First-principles data

Crystal, System, Theory, Remark, "Log10 of the reaction probability per collision from the gas (300 °C, if the layer doesn't block it)"
reaction Ru(CH2CHCH2)2(cod)* → Ru(cyclo[CCH2CH2CHCHCH2CH2CH])(CH2CHCH2)2* + H* on Ru(0001) precovered with 10.1 H per nm², "1.59 nm² cell, cod: 1,5-cyclooctadiene", harmonic transition-state theory on r2SCAN+rVV10//rev-vdW-DF2, "the same calculation in rev-vdW-DF2 missed its lab check on clean surfaces' barriers; the search may have missed a lower arrangement of the layer; any barrier to entering the layer is left out; may be too fast, as any rise to the separated fragments isn't counted", 0.0